Calculated properties

When ordered NaZnAs₀.₅Sb₀.₅ (P4mm, no. 99) is calculated with SevenNet-0 (machine-learned potential), the incompressibility is 29 GPa.
We ran r2SCAN+rVV10 on C substituting for N (site 1 of 2) in β-Si3N4 (P63/m) (1 in 24) and found that its computed widest band gap in the vicinity of the Fermi level is 2.790 eV and its computed E_LUMO − E_HOMO is 1.657 eV. When undoped Si3N4 (amorphous) is measured, the band gap is 5.0 eV (stoichiometric).
We ran DFT (LDA) on the (11-20) surface of Al2O3 (R3m) (4.5 Å film) and found that its electron affinity χ is 3.9 eV. In the lab, Al2O3 (phase not stated) shows an electron affinity of 1.92 eV.
When the (001) surface of BeHg2Zn (P21) (12.6 Å film) is calculated with PBE+D3(BJ), the N(E) within ~0.2 eV of E_F is 0.319 states/eV per atom.
When Sc₂YN₃ (P-3m1, no. 164) is calculated with DFT-PBE, the incompressibility is 181 GPa.
When the (311) face of Rh (8.0-Å-thick slab) is calculated with DFT-PBE, the N(E) within ~0.2 eV of E_F is 1.737 states/eV per atom.
We ran DFT-PBEsol on the (010) face of o-RuZrP (3.9-Å-thick slab) and found that its N(E) within ~0.2 eV of E_F is 0.842 states/eV per atom.
When ordered In₀.₂₅Ga₀.₅Al₀.₂₅As (Cm, no. 8) is calculated with DFT-r2SCAN, the volume per atom is 24 Å3/atom.
We ran PET-OMat-S (machine-learned potential) on PdPtGe₂ (P2₁/m, no. 11) and found that its volume per atom is 17 Å3/atom.
When GaAu (C2, no. 5) is calculated with DFT-r2SCAN (remark: doubtful: the k-mesh, or the interpolation on it, may be too coarse), the N(E) within ~0.4 eV of E_F is 0.241 states/eV per atom.
We ran DFT-PBE on the (010) face of monoclinic ZrO₂ (P2₁/c, no. 14) (5.2-Å-thick slab) (remark: doubtful: it includes the strain energy of another functional's geometry) and found that its surface energy is 2.2 J m-2. As measured, ZrO2 (monoclinic, P21/c) has a mean surface energy of 2.9 J/m² (surface enthalpy, hydrated surface, averaged over facets, calorimetry on nanoparticles).
When the (111) face of PbF₂ (Fm-3m, no. 225) (13.8-Å-thick slab) is calculated with TPSS, the electron affinity χ is 2.1 eV.